First-principles data

Compound	System	Functional	Remark	Result
SiO2(101) (α-cristobalite) with a trimethylsilyl (TMS) coverage of 2.4 nm⁻², bound through O, and an OH coverage of 2.4 nm⁻²	etch step (*O)Si(CH3)3 + HF(g) → (*O)SiF(CH3)2 + CH4(g) (HF replacing CH3), 1.63 nm² cell	RPBE//r²SCAN+rVV10	not checked against measurements; a better way to the gas may need less	E_des of the gaseous product -0.12 eV
amorphous InGaZnO4 cooled from the melt at 270 K/ps	O atom (bonded to 1 In, 1 Ga and 1 Zn at 1.86 to 2.08 Å), defect-free, quenched sample 7	r²SCAN	such values missed their lab check; a learned potential made the glass	¹⁷O quadrupole coupling constant (C_Q) 5.17 MHz; electric field gradient asymmetry parameter 0.44